Calculated properties

At the evGW0@r2SCAN level, BaSrAgBi (space group F-43m, #216) shows a calculated smallest direct gap of 0.807 eV.
According to HSE06, TlAlS2 (space group I-4m2) (on the lattice of KAlS2) has a calculated smallest direct gap of 3.024 eV.
According to LDA, CdMg4O5 (space group I-4m2) (+2.25% shear strain between [001] and [100]) has a calculated smallest direct gap of 1.877 eV.
At the r2SCAN+SOC level, Hg2SnSiP4 (space group I-4, #82) shows a calculated smallest direct gap of 0.802 eV.
According to HSE06, GaScAl2N4 (space group Cm) has a calculated smallest direct gap of 3.414 eV.
According to HSE06, RbLaIn2Cl6 (space group R3, #146) (+0.8% biaxial strain parallel to (10-10)) has a calculated smallest direct gap of 4.581 eV.
According to RS-DDH, NaSrAt3 (space group P63/mmc, #194) (external pressure of 3 GPa) has a calculated smallest direct gap of 2.912 eV.
At the evGW0@r2SCAN level, stannite Cu2HgSiTe4 (space group I-42m, #121) (ε_[100] = +1.6%, uniaxial) shows a calculated smallest direct gap of 0.453 eV.
According to LMBJ, marcasite FeS2 (space group Pnnm, #58) (-0.75% biaxial strain parallel to (001)) has a calculated smallest direct gap of 2.230 eV.
At the PBEsol+D3(BJ) level, SrLi2SiTe4 (space group I-42m, #121) (+2.4% biaxial strain parallel to (001)) shows a calculated smallest direct gap of 0.365 eV.
According to B1WC, Be3ZnS2Se2 (space group R3m, #160) (-1.5% biaxial strain parallel to (0001)) has a calculated smallest direct gap of 3.595 eV.
At the PBEsol level, AgGeP (space group R3m, #160) (at the lattice parameters of AgSiP) (remark: doubtful: the gap is so narrow that the bands may be crossed or inverted) shows a calculated smallest direct gap of 0.983 eV.
According to GW (G0W0@HSE06), NaAgF2 (space group P21/m, #11) (under uniaxial strain of +2% in the [100] direction, other dimensions fixed) has a calculated smallest direct gap of 4.669 eV.
At the HSE06 level, cubic RbTaO3 (at the lattice parameters of KTaO3) shows a calculated smallest direct gap of 3.933 eV.
According to PBEsol+D3(BJ), Na2PbGeSe4 (space group Cm, #8) (+2.25% biaxial strain parallel to (010)) has a calculated smallest direct gap of 1.360 eV.
At the HSE06 level, Ga2GeTe (space group I-42d, #122) (+3% biaxial strain parallel to (001), zero out-of-plane strain) shows a calculated smallest direct gap of 0.531 eV, an energy relative to the unstrained cell of 16.77 meV/atom and a mean in-plane stress, positive in tension of 3.119 GPa.